Simulation summary

compound	system	functional	remark	result
β-Si3N4(0001) with 6.0 F and 6.0 NH per nm²	O atom (in C4H12HfO4; bonded to C and Hf; one of 2 alike) of reacted Hf(OMe)4 (turned into C4H12FHfO4 (with F from the slab, on Si)), 0.67 nm⁻² coverage	r2SCAN ΔSCF on r2SCAN+rVV10 geometries	not checked against measurements; other products may be lower	E_B(O 1s) − E_B(O 1s of O bonded to C and Hf in Hf(OMe)4 gas) -0.69 eV; initial-state part of the O 1s shift (relative to O bonded to C and Hf in gaseous Hf(OMe)4) 0.09 eV; final-state (screening) part of the O 1s shift (relative to O bonded to C and Hf in gaseous Hf(OMe)4) -0.78 eV
neutral aqueous hydrolysis of Ga(OH)2(H2O)–PH2 (a cluster mimicking GaP) at the Ga–P bond	1 further explicit water, in pure water, hydrolysis	DLPNO-CCSD(T)/CBS//B3LYP-D4 plus ωB97M-V/SMD solvation	this method missed its lab check; the metal has fewer neighbors than in many solids, so may react far more easily than its film; the metal may hold too few waters; ωB97M-V's barriers on metals are below measured ones	overall free-energy barrier ΔG‡ (25 °C, largest climb from the reactants or any earlier minimum) 81.2 kJ/mol; log10(k_Eyring/s⁻¹) per bond at 25 °C in pure water -1.4
reaction 5/4 Mo3Si(s) + SiH4(g) → 3/4 Mo5Si3(s) + 2 H2(g)	-	optB88-vdW//rev-vdW-DF2	not checked against measurements	electronic reaction energy ΔE_r -0.76 eV; ΔG_rxn (200 °C, each gas at 1 bar) -1.29 eV; ΔG_rxn (300 °C, each gas at 1 bar) -1.38 eV; ΔG_rxn (400 °C, each gas at 1 bar) -1.49 eV
wurtzite-type Al0.67Sc0.33N with lanthanum substituted on 16.7% of the cation sites	zero external stress, single Al24Sc16La8N48 SQS cell, concerted ferroelectric switching via layered hexagonal geometry	r2SCAN+rVV10	-	volume per cation site at the transition state 25.52 Å3; c/a ratio at the saddle point 1.248; calculated bandgap (at the transition state) 1.50 eV
reaction Ni(iPr-amd)2* → Ni(CH3CH(CH2)NC(CH3)NCH(CH3)CH3)(iPr-amd)* + H* on Al/Ni-terminated NiAl(110) precovered with 21.9 Ni per nm²	1.64 nm² cell, iPr-amd: N,N'-diisopropylacetamidinate	harmonic transition-state theory on RPBE//rev-vdW-DF2	may include the slab's own magnetism; the barrier may be far too high, as the path may not begin at the reactant's lowest pose; may be too fast, as any rise to the separated fragments isn't counted	lg(k_fwd/s⁻¹) at 200 °C -0.4; lg(k_fwd/s⁻¹) at 300 °C 1.8; lg(k_fwd/s⁻¹) at 400 °C 3.3
H-terminated Si(110) (one H per surface Si atom)	etch step (*Si)(*SiH)2SiF + HCl(g) → (*Si)(*SiH)SiClF + *SiH2 (HCl breaking the Si-Si chain bond), A_cell = 1.25 nm²	r2SCAN+rVV10	this method missed its lab check on barriers	activation energy E_a with respect to the adsorbed reactant state 1.68 eV; transition-state energy relative to the separated reactants 1.46 eV; reverse barrier height 1.39 eV
an isolated pair of neutral Cl and Lu atoms	lowest electronic state found, classical scattering by the repulsive part of the potential, by centre-of-mass energy	scalar-relativistic CCSD(T)	not checked against measurements; less sure, as one determinant describes the pair poorly	momentum-transport cross section for collisions at 100 eV 4.15 Å²; momentum-transport cross section for collisions at 300 eV 2.52 Å²; momentum-transport cross section for collisions at 1000 eV 1.33 Å²
α-moly disilicide	single-crystalline, (111) top surface, in-plane current with I ⟂ [1-10], specularity parameter p = 0 at all surfaces	r2SCAN + a Boltzmann size-effect model	not checked against measurements; its bulk resistivity comes from a calculation that missed its lab check	295 K resistivity of a 5 nm-thick film 53.4 uOhm cm; 295 K resistivity of a 10 nm-thick film 34.6 uOhm cm; 295 K resistivity of a 20 nm-thick film 24.0 uOhm cm
am-InGaZnO4	In atom (bonded to 5 O; to 6 O without the defect; 2.42 Å from the defect) at an O vacancy (charge +2; the missing O was bonded to 1 In, 1 Ga and 2 Zn; nearest metals Ga at 2.0 Å, Zn at 2.1 Å, Zn at 2.2 Å, In at 2.4 Å and Ga at 3.5 Å)	DFT (r2SCAN)	not checked against measurements; a learned potential made the glass; without the cell's charged background, about 0.2 eV higher per unit of positive charge; with the core hole its sign may differ	initial-state ΔBE(In 1s) vs. the In mean in the defect-free film 0.16 eV; initial-state indium 1s core-electron binding energy minus that of the same atom without the defect 0.32 eV
native oxide of molybdenum, modeled as amorphous MoO3 with 4.1 OH per nm²	reaction O-[C3H9Si]* + MoO2Cl2 → O-MoOCl2(O[C3H9Si])* at a full inhibitor layer of (dimethylamino)trimethylsilane (bound by SiMe3(NMe2) + H* → SiC3H9* + C2H7N; 2.7 per nm²), in-plane cell area 1.46 nm²	rev-vdW-DF2//r2SCAN+rVV10	not checked against measurements; one patch of a glass that a learned potential made	ΔE, separated reactants → adsorbed products -0.10 eV
amorphous In-Ga-Zn oxide (In:Ga:Zn = 10:1:1)	In atom (bonded to 5 O at 2.08 to 2.25 Å), defect-free, quenched sample 1	HSE06 on r2SCAN geometries	such values missed their lab check, which had only other elements; a learned potential made the glass	quadrupole coupling constant C_Q of ¹¹⁵In 242 MHz
gas-phase reaction LaCp3(NH2Me) → LaCp3 + MeNH2	-	a collision-limit estimate on ωB97M-V//PBE0-D3(BJ)	not checked against measurements	log10 of an upper bound on the high-pressure rate constant in s⁻¹ at 200 °C 8.2; log10 of an upper bound on the high-pressure rate constant in s⁻¹ at 300 °C 9.9; log10 of an upper bound on the high-pressure rate constant in s⁻¹ at 400 °C 11.0
In-Zn-O in the amorphous phase (In:Zn at. ratio 1:1)	In atom (neighbours O at 2.07, 2.14, 2.18 and 2.25 Å; H at 1.83 Å; nearest metal Zn at 2.98 Å; 1.83 Å from the defect) at an O vacancy holding two H (charge +1; as two H on metals; the missing O was bonded to 2 In and 1 Zn; nearest metals Zn at 1.8 Å, In at 2.1 Å, In at 2.2 Å, In at 3.2 Å and In at 3.4 Å)	DFT (r2SCAN)	a learned potential made the glass; the structure isn't a minimum in HSE06; this form is never the stable one in HSE06	N_s↑ − N_s↓ in the atom's PAW sphere 0.001 electrons; n_p↑ − n_p↓ within the atomic PAW sphere 0.003 electrons; d-orbital spin population in the atom's PAW sphere 0.003 electrons
WCl5 + B → WCl4 + BCl reaction with all species adsorbed on W(110)	-	harmonic transition-state theory on RPBE//rev-vdW-DF2	the barrier may be far too high, as the path may not begin at the reactant's lowest pose; only an estimate, as no saddle converged	common logarithm of the rate constant of the forward reaction in s⁻¹ per site, at 200 °C and unit coverages 5.6; common logarithm of the rate constant of the forward reaction in s⁻¹ per site, at 300 °C and unit coverages 6.7; common logarithm of the rate constant of the forward reaction in s⁻¹ per site, at 400 °C and unit coverages 7.5; log10 of the reverse rate constant in s⁻¹ at 300 °C, per site at unit coverages 2.1
gaseous SiCl(OMe)2	name: chlorodimethoxosilicon	ωB97M-V//ωB97X-D3(BJ)	-	Si 3p contribution to the orbital occupied by the extra electron at the optimized anion geometry 34 %; Si 3s contribution to the orbital occupied by the extra electron at the optimized anion geometry 31 %; Cl 3p contribution to the orbital occupied by the extra electron at the optimized anion geometry 14 %; O 2p contribution to the orbital occupied by the extra electron at the optimized anion geometry 12 %; rms radius of the anion orbital holding the extra electron after geometry relaxation 1.9 angstrom
amorphous multicomponent oxide with In, Ga and Zn cations in a mole ratio of 5:1:3	In atom (neighbours O at 2.15, 2.16, 2.16, 2.19 and 2.29 Å; nearest metal In at 3.13 Å; 2.47 Å from the defect) at an O vacancy (charge +1; the missing O was bonded to 2 In, 1 Ga and 1 Zn; nearest metals Ga at 2.1 Å, In at 2.2 Å, In at 2.5 Å, Zn at 2.5 Å and In at 3.5 Å)	LAK on r2SCAN geometries	not checked against measurements; a learned potential made the glass; the structure isn't a minimum in HSE06; it may ionize in a larger cell; the isotropic part lacks core polarization; this form is never the stable one in HSE06	isotropic hyperfine interaction with the indium-115 nucleus 631 MHz; ¹¹⁵In hyperfine coupling tensor principal component (smallest in magnitude) 611 MHz; ¹¹⁵In A-tensor principal value (middle by absolute value) 612 MHz; ¹¹⁵In HFCC (largest-magnitude principal component) 671 MHz